Q: What does rev-vdW-DF2 give for the band of the scissor of NH2 bonded to Si (6 modes per cell) at the reacting site after the step N-MoF5* + N2H4 → N-MoF4(NHNH2)* + HF (earlier: MoF6 binds at N-H and loses F as HF; one surface proton had also moved) on β-Si3N4(0001) with 6.0 NH2 and 6.0 NH per nm² (1.5 nm² cell) (remark: not checked against measurements; the product may have lower forms)?
A: The IR band intensity per simulation cell (electric field along the surface normal) is 110 km/mol.

Q: What does r2SCAN+rVV10 give for the band of the rock of SiH3 bonded to C (mixed with the motion of the slab's own bonds; skeletal bend at C bonded to four Si; the lower in wavenumber of 2 such; one mode per cell) at the reacting site after the step SiH4(g) → SiH3* + H* (at the two atoms of one dimer (bare Si and bare C)) on clean 2×1-reconstructed Si(001) surface (simulation cell of 2.4 nm²) (remark: not checked against measurements; this method's intensities are noisy on Si and Ge, and weak ones by twofold or more; the structure has an imaginary mode, so may not be a minimum; the product may have lower forms)?
A: The IR band intensity per simulation cell (electric field along the surface normal) is 0.1 km/mol.

Q: What does rev-vdW-DF2 give for the band of the rock of CH2 bonded to C and Si (the higher in wavenumber of 2 such; one mode per cell) at the reacting site after the step O-H* + Si(nPr)(OMe)3 → O-Si(nPr)(OMe)2* + MeOH on amorphous SiO2 with a surface OH density of 4.1 nm⁻² (simulation cell of 1.5 nm²) (remark: not checked against measurements; one small patch, and a learned potential made the glass; the product may have lower forms)?
A: The IR band intensity per simulation cell (electric field along the surface normal) is 0.2 km/mol.